First-principles data

When Cl diffusion along the coincidence interface of Mo(110) with N-terminated WC-type TaN(0001) (periodic interface cell with 15:14 surface cells, 0.4° between the lattices, TaN strain 1.4% × -0.7%) is calculated with RPBE (remark: the same calculation in r2SCAN missed its lab check; an idealized interface), the activation energy including any defect formation (along [-111]) is 3.77 eV, the activation energy including any defect formation (along [1-12]) is 2.54 eV, the activation energy in the easiest direction minus the bulk's is -0.46 eV and the activation energy in the easiest direction minus the bulk's, plus the segregation energy is -1.79 eV.
We ran optB86b-vdW on r²SCAN geometries on La on Hf's site in HfN (space group Fm-3m) (remark: not checked against measurements) and found that its solution energy (against bulk La and bulk Hf) is 1.97 eV.
When Al-site Mo (Mo_Al) in alpha-aluminium oxide (overall spin moment 0 μB when the defect charge is -3, 1 μB when it is -4, metastable arrangement when it is -3) is calculated with HSE06 (remark: a lower electronic state was found; an unsure charge correction; such energies were too low in their lab check), the vertical emission energy if radiative (electron capture at charge -3) is 0.61 eV, the vertical photoionization energy (electron release from charge -4) is 2.75 eV, the vertical emission energy if radiative (hole capture at charge -4) is 5.37 eV and the vertical photoionization energy (hole release from charge -3) is 7.50 eV.
We ran one-shot HSE06 on r²SCAN+rVV10 orbitals and geometries on a free-standing (110) slab of tetragonal (P42/nmc) Hf0.5Zr0.5O2 with 8 cation layers (indexed using lattice parameters 3.6, 3.6 and 5.2 Å, alternating planes of hafnium and zirconium, uptake of 2 H2O per 26 Å² cell on each face) (remark: the same calculation in r2SCAN+rVV10 missed its lab check; the bare film is only metastable; it may have no barrier to the lower form; only metastable) and found that its energy change from the bare film (per H2O taken up, negative if favorable) is -1.434 eV.
We ran RPBE on diffusion of S along the coincidence interface between Ir(111) and N-terminated TiN(111) (periodic interface cell with 16:13 surface cells, 13.9° between the lattices, TiN strain 0.8% × 0.8%) (remark: the same calculation in r2SCAN missed its lab check; an idealized interface) and found that its activation energy including any defect formation (along [-101]) is 1.29 eV, its activation energy including any defect formation (along [1-21]) is 1.29 eV, its activation energy in the easiest direction minus the bulk's is -1.34 eV and its activation energy in the easiest direction minus the bulk's, plus the segregation energy is -3.60 eV.
When CH3C(CH)(CH3)NH2(ads) → CH3C(C)(CH3)NH2(ads) + H(ads) on the W(110) surface is calculated with harmonic transition-state theory on optB88-vdW//rev-vdW-DF2 (remark: the same calculation in rev-vdW-DF2 missed its lab check on barriers), the log10 of the forward rate constant in s⁻¹ (200 °C) is 11.3, the log10 of the forward rate constant in s⁻¹ (300 °C) is 11.6, the log10 of the forward rate constant in s⁻¹ (400 °C) is 11.9 and the log10 of the backward rate constant in s⁻¹ (300 °C, per site at unit coverages) is 4.9.
We ran LC-ωPBE-D3(BJ)/SMD//B3LYP-D4 on the aqueous oxidation of the Si-Ge bond of SiH2(OH)-GeH3 (a cluster model of SiGe) by peracetic acid with HF (3 further explicit waters, etchant at 1 mol/L, its parts already together, multistep oxidation) (remark: this method missed its lab check) and found that its Gibbs energy of the reactant complex relative to the separated reactants (25 °C) is 21.7 kJ/mol, its Gibbs energy of the first transition state relative to the separated reactants (Si-F forms and 5 H transfers, 25 °C) is 59.7 kJ/mol, its Gibbs energy of the first intermediate relative to the separated reactants (adduct, 25 °C) is 10.1 kJ/mol, its Gibbs energy of the second transition state relative to the separated reactants (Si-O forms and H transfer, 25 °C) is 77.0 kJ/mol, its Gibbs energy of the second intermediate relative to the separated reactants (adduct, 25 °C) is 78.3 kJ/mol and its Gibbs energy of the third transition state relative to the separated reactants (Ge-O forms, Si-Ge breaks and O-O breaks, 25 °C) is 97.5 kJ/mol.
We ran r²SCAN+rVV10//rev-vdW-DF2 on CH3CHCH2 adsorbed on Si-terminated Mo5Si3(110) (remark: the same calculation in rev-vdW-DF2 missed its lab check on binding energies) and found that its harmonic free energy of adsorption at 10 Pa (200 °C) is -0.20 eV, its harmonic free energy of adsorption at 10 Pa (300 °C) is 0.07 eV and its harmonic free energy of adsorption at 10 Pa (400 °C) is 0.34 eV.
We ran r²SCAN+rVV10 on a top Al atom (originally bonded to 5 F) carrying 3 CF3COO (the surface has 3 F fewer) on alpha-AlF3 (01-12), 5-fold coordinated site (in-plane supercell area: 1.92 nm2) (remark: a state may be metastable) and found that its Bader charge of the Al atom is 2.64 e, its total Bader charge of the ligands is -2.58 e, its outward displacement of the Al atom is 1.35 Å, its length of the Al atom's shortest bond to the surface is 1.79 Å and its number of the Al atom's remaining bonds to the surface is 3.
When antipolar orthorhombic (Pbca) Hf0.5Zr0.5O2 with Ti on 12.5% of the cation sites (clamped to the polar phase's (001) plane at -2% biaxial strain, in its own lowest orientation, one quasi-random Hf14Zr14Ti4O64 cell) is calculated with r2SCAN (remark: not checked against measurements), the energy relative to the polar Pca21 film is -19.4 meV per formula unit.
We ran rev-vdW-DF2 on the band of the antisymmetric deformation of CH3 bonded to N (12 modes per cell) at the reacting site after the step O-H* + Mo(NMe2)4 → O-Mo(NMe2)3* + HNMe2 on α-cristobalite SiO2(101) with 4.9 single silanols per nm² (1.6 nm² cell) (remark: not checked against measurements; the product may have lower forms) and found that its infrared intensity (per cell, field normal to the surface) is 22 km/mol.
We ran r²SCAN + T-matrix and Boltzmann transport on Mn on Ga's site in ZnInGaO4 (space group R3m) (ordered model, neutral, 4 unpaired electrons, 1e20 defects/cm³) (remark: this method missed its lab check; leaves out scattering by the defect's spin or reorientation; the real, disordered material conducts heat much less well) and found that its mean phonon-defect scattering rate from the mass change alone (0.5 THz) is 0.00026 ns⁻¹, its mean phonon-defect scattering rate from the mass change alone (1 THz) is 0.0042 ns⁻¹, its mean phonon-defect scattering rate from the mass change alone (1.5 THz) is 0.024 ns⁻¹, its mean phonon-defect scattering rate from the mass change alone (2 THz) is 0.062 ns⁻¹, its mean phonon-defect scattering rate from the mass change alone (3 THz) is 0.12 ns⁻¹ and its mean phonon-defect scattering rate from the mass change alone (4 THz) is 0.57 ns⁻¹.
We ran LC-ωPBE-D3(BJ)/SMD//B3LYP-D4 on the aqueous oxidation of the Si-P bond of Si(OH)3-PH2 (a cluster model of phosphorus-doped silicon) by H2O2 (3 further explicit waters, etchant at 1 mol/L, a second alternative to the lowest path found, multistep oxidation) (remark: this method missed its lab check) and found that its Gibbs energy barrier at 25 °C (largest rise from the reactants or any minimum reached first) is 145.4 kJ/mol.
When the complex formed by O-site N and La-site Si (N_O–Si_La) in hexagonal lanthanum(III) oxide (charge 0, at a 4-fold site of O, C1 but nearly Cs symmetry, local vibrational mode: the highest of 5, mainly a stretch of Si-N) is calculated with r2SCAN, the share of the mode's kinetic energy (on the defect's N) is 0.64, the share of the mode's kinetic energy (on the defect's Si) is 0.33 and the angle of the motion from the c axis (for the defect's N) is 78 degrees.
When Ta substituting for Ni at the Σ5 (310)[001] symmetric tilt grain boundary in CsCl-type NiAl (substituting on the most compressed Ni site, one solute atom per 0.78 nm²) is calculated with r2SCAN (remark: not checked against measurements), the segregation energy from a substitutional site in bulk NiAl (negative if bound) is -0.46 eV.
We ran r²SCAN+rVV10 on Bi 5-mer on clean Si(100) reconstructed p(2×2) with buckled dimers (most stable 3D or vertical isomer) and found that its shortest Bi-Bi distance within the cluster is 3.02 Å, its shortest distance to a surface Si atom is 2.65 Å, its net Bader charge on the cluster is 0.20 e, its net Hirshfeld spin moment on the cluster is 0.0 μB and its adhesion energy against the free cluster frozen in this shape (positive if bound) is 7.73 eV.
When wurtzite AlN co-doped with Ga (12.5% of cation sites) and Lu (12.5% of cation sites) (cell relaxed to zero stress, single Al36Ga6Lu6N48 SQS, lowest-energy polarization inversion path found with no imposed uniformity, 48 f.u.) is calculated with r2SCAN (remark: not checked against measurements), the switching barrier is 75.4 meV per formula unit.
We ran G0W0@ωB97X-D3(BJ)//ωB97X-D3(BJ) on gaseous TiCp (name: (cyclopentadienyl)titanium) (remark: not checked against measurements; a ground state's spin is unsure) and found that its binding energy of occupied level 7 (counted from the highest, with levels of like energy grouped) is 14.0 eV, its binding energy of occupied level 8 (counted from the highest, with levels of like energy grouped) is 17.8 eV, its binding energy of occupied level 9 (counted from the highest, with levels of like energy grouped) is 18.3 eV, its binding energy of occupied level 10 (counted from the highest, with levels of like energy grouped) is 22.8 eV and its binding energy of occupied level 11 (counted from the highest, with levels of like energy grouped) is 27.2 eV.
When gaseous SiH2(NHtBu) (name: (tert-butylamido)dihydridosilicon) is calculated with G0W0@ωB97X-D3(BJ)//ωB97X-D3(BJ) (remark: not checked against measurements), the binding energy of occupied level 7 (counted from the highest, with levels of like energy grouped) is 12.4 eV, the binding energy of occupied level 8 (counted from the highest, with levels of like energy grouped) is 12.8 eV, the binding energy of occupied level 9 (counted from the highest, with levels of like energy grouped) is 13.3 eV, the binding energy of occupied level 10 (counted from the highest, with levels of like energy grouped) is 13.6 eV, the binding energy of occupied level 11 (counted from the highest, with levels of like energy grouped) is 14.2 eV and the binding energy of occupied level 12 (counted from the highest, with levels of like energy grouped) is 14.5 eV.
When interstitial H (charge -1; 1.8 Å into the amorphous SiO2 from the SiO2/Hf0.5Zr0.5O2 interface nearest the channel's lower face; nearest its centre are H at 0.0 Å, Hf at 1.9 Å and O at 2.6 Å) in a stack of Hf0.5Zr0.5O2/SiO2/(001) Si heterostructure is calculated with PBEsol on HSE06 geometries (remark: atoms' shifts narrowly missed their lab check; one small model of the interface), the initial-state Hf 4f binding-energy shift caused by the defect (one atom 3.9 Å from the defect's centre) is -0.20 eV and the initial-state Si 2p binding-energy shift caused by the defect (one atom 3.9 Å from the defect's centre) is -0.25 eV.
We ran PBEsol on (Mg, Ta) co-doped BaZrO3 perovskite (1 Mg and 2 Ta on Zr sites per 8 f.u.) (minimum-energy configuration among those sampled, fully optimized, P4/m symmetry, a ≤ b ≤ c in pseudocubic notation) (remark: the same calculation in PBEsol on the r2SCAN+rVV10 structure missed its lab check) and found that its optical permittivity along a is 4.90, its optical permittivity along b is 4.89 and its optical permittivity along c is 4.89.
We ran r2SCAN on In-site B (B_In) in bixbyite indium sesquioxide (In site of C2 symmetry, charge state +3, 1 unpaired electrons, B displaced off the site) and found that its on-site force constant of B (softest direction) is 19.3 eV/Å², its on-site force constant of B (intermediate direction) is 22.7 eV/Å² and its on-site force constant of B (stiffest direction) is 32.8 eV/Å².
We ran harmonic transition-state theory on r²SCAN+rVV10//rev-vdW-DF2 on SiCl4* → SiCl3* + Cl* on Br-precovered, Si-terminated tetragonal MoSi2(112) (6.5 Br/nm²) (periodic surface cell of 1.24 square nanometres) (remark: the same calculation in rev-vdW-DF2 missed its lab check on clean surfaces' barriers; the surface itself rearranges; the layer has a lower arrangement that the search missed; the layer rearranges into a higher form than its reference, and a lower one may exist; may be too fast, as any rise to the separated fragments isn't counted) and found that its log10 of the forward rate constant in s⁻¹ (200 °C) is -10.0, its log10 of the forward rate constant in s⁻¹ (300 °C) is -6.2 and its log10 of the forward rate constant in s⁻¹ (400 °C) is -3.6.
When an As vacancy in the interfacial region of pseudomorphic In0.5Ga0.5As on InP(001) (9.6 Å from interface 2 on the In0.5Ga0.5As side, at a site with 2 Ga and 2 In nearest neighbours) is calculated with HSE06 (remark: one site in one model; one charge is only metastable; not converged with the cell's size; this method missed its lab check; includes rebonding), the mass-weighted displacement ΔQ between the charge states (+1/-1) is 12.1 amu^½ Å.
When Si_Hf defect near the interface between amorphous HfO2 and the amorphous In3GaZn2O8 beneath it (2.5 Å from interface 1 in a-HfO2, coordinated by 8 O) is calculated with HSE06 (remark: one site in one model; a metastable level; the glass itself may hold the carrier; involves a charge at which the stack's own anions bond to each other; not converged with the cell's size; this method missed its lab check), the transition level above valence band of amorphous In3GaZn2O8 (+4/+3) is 0.38 eV, the transition level below conduction band of amorphous In3GaZn2O8 (+4/+3) is 1.88 eV, the transition level above valence band of amorphous HfO2 (+4/+3) is 0.82 eV, the transition level below conduction band of amorphous HfO2 (+4/+3) is 4.73 eV, the transition level above valence band of amorphous In3GaZn2O8 (+3/+2) is 0.16 eV and the transition level below conduction band of amorphous In3GaZn2O8 (+3/+2) is 2.10 eV.
We ran LC-ωPBE-D3(BJ)/SMD//B3LYP-D4 on the H3PO4-assisted reaction of H2O with Si(SiH3)2(OH)-H (Si cluster model) that breaks the Si–H bond in aqueous solution (extra explicit waters: 3, etchant: 1 M, mechanism: direct (no adduct), path: alternative to the lowest found) (remark: this method missed its lab check) and found that its Gibbs energy barrier at 25 °C (largest rise from the reactants or any minimum reached first) is 106.5 kJ/mol.
We ran LAK on r²SCAN geometries on an O atom (bonded to 2 In and 2 Zn; 3.57 Å from the defect) at interstitial H (charge -1; as H on metal; nearest metals Zn at 1.6 Å, In at 1.8 Å, Zn at 2.4 Å, Zn at 2.9 Å and Zn at 3.1 Å) in amorphous In-Zn oxide (In:Zn = 1:2) (remark: such values missed their lab check; a learned potential made the glass; usually not the lowest form at this charge) and found that its quadrupole coupling C_Q of ¹⁷O is 1.20 MHz.
When In on Sn's site in rutile SnO2 (space group P42/mnm) (charge +1, spin 1, about C2v symmetry, nucleus: Sn with 6 O at 2.00 to 2.17 Å, 2.17 Å from the atom with the most spin, mean of 2 alike) is calculated with PBEsol on HSE06 geometries (remark: not a gapped ground state in this method), the net spin on the atom (in its Voronoi cell) is -0.006 electrons.
When an O atom (bonded to 3 In and 1 Zn; 3.91 Å from the defect) at interstitial H (charge +1; as a hydroxyl; nearest metals Zn at 2.2 Å, In at 2.6 Å, In at 2.7 Å, In at 2.7 Å and In at 2.9 Å) in amorphous indium zinc oxide with an atomic In:Zn ratio of 1:1 is calculated with HSE06 on r²SCAN geometries (remark: such values missed their lab check; a learned potential made the glass), the quadrupole coupling C_Q of ¹⁷O is -2.38 MHz.
We ran r²SCAN+rVV10//rev-vdW-DF2 on Si2H6 adsorbed on Rh(111) already carrying 11.9 F adatoms per square nanometre (periodic surface cell of 1.01 square nanometres) (remark: the same calculation in rev-vdW-DF2 missed its lab check on clean surfaces; an adsorbed state may be short-lived; it may split as it lands; the slab's lower magnetic state isn't used) and found that its adsorption energy (negative if bound) is -1.36 eV.
When an ordered monolayer of the carboxylic acid C7HF5O2 (R-COOH → RCOO* + H*, R = pentafluorophenyl, H* on a surface anion) on clean (001) surface of monoclinic HfO2 (surface density 2.53 molecules per nm², 2 in each cell) is calculated with optB88-vdW on rev-vdW-DF2 geometries (remark: this kind of calculation missed its lab check; such changes were mostly too negative; the surface may rebuild to a lower form; includes a rearrangement of the surface), the change in work function on coating (the step in the vacuum level, with no band bending) is -0.88 eV.
When the reaction H(surface) + HI(g) → I(surface) + H2(g) on 4H-SiC(000-1), with one H on each top C atom, after replacing 9.2 H per nm² by I (0.98 nm² cell) is calculated with r²SCAN+rVV10 (remark: this method missed its lab check on metals; on the hexagonally stacked one of this polytype's two terraces; this coverage is unstable against its neighbours, or a lower structure was missed), the mean reaction energy (from zero up to this coverage) is 1.69 eV and the mean reaction energy (from 6.1 per nm² up to this coverage) is 3.54 eV.